Calculated properties

According to HSE06, Ta₄CrW₃N₄ in I4mm ((001) plane strained biaxially by +3%) has a calculated bandgap energy of 0.00 eV.
According to MACE-MPA-0+D3(BJ) (machine-learned potential), RbGaHf₂O₆ in P4/mmm has a V/N of 14.6 Å³/atom.